Simulation summary

[HSE06] pyrite-type GeN2: calculated minimum direct energy gap = 4.46 eV
[HSE06's gap, shifted by Allen-Heine-Cardona theory (r2SCAN) and a learned potential's expansion (of a structure that only it relaxed)] BaZn(BO3)F (P-6): renormalized bandgap at room temperature with phonons from r²SCAN = 4.66 eV
[r²SCAN] PSbSiZn (#24): cell volume per atom = 22.9 A^3/atom
[r2SCAN+rVV10] Ag2GeSe2Te (#44): cell volume per atom = 27.1 A^3/atom
[r²SCAN] (101) GaHfRh surface (#62): electron work function = 4.48 eV
[r²SCAN] Al2CoMn (#139): calculated density = 5.56 g/cm³, energy relative to the most stable decomposition products = 80 meV atom⁻¹, cohesive energy (E_coh) = 4.14 eV/atom, electronic density of states at the Fermi level N(E_F) = 0.40 per eV per atom
[r2SCAN with the RPA's correction] half-Heusler LiMgP (#216), neutral Vac_Li center: RPA-corrected lithium vacancy formation energy = 2.68 eV
[HSE06] Li4O8Zr3 (#13): calculated minimum direct energy gap = 5.51 eV, calculated energy gap including spin-orbit interaction = 5.44 eV